## thiospinel CoRh2S4 (Fd-3m), (100) surface
r²SCAN+rVV10 results
remark: may be polar
surface energy: 1.17 J/m2

## Au₄CaZn₂(110) slab (I4/mmm, No. 139)
r2SCAN results
surface energy: 0.80 J/m2